First-principles data

Task: estimate the HSE06 hybrid DFT result for the calcium–nitrogen complex (Ca_Hf–N_O) in m-hafnium oxide (charge state +2, total spin 1/2, O site with CN = 3 (avg. O–Hf 2.08 Å), point group ≈ C1).
Answer: integrated spin density summed over all Ca sites 0.00 electrons, integrated spin density summed over all Hf sites 0.03 electrons, integrated spin density summed over all N sites 0.63 electrons and integrated spin density summed over all O sites 0.34 electrons

Task: estimate the r²SCAN on HSE06 geometries result for Ca on Ga's site next to F on N's site in wurtzite GaN (P63mc) (charge 0, spin 1/2, about C1 symmetry) (remark: this charge is never the stable one).
Answer: integrated spin density summed over all Ca sites 0.07 electrons, integrated spin density summed over all F sites 0.10 electrons, integrated spin density summed over all Ga sites 0.48 electrons and integrated spin density summed over all N sites 0.35 electrons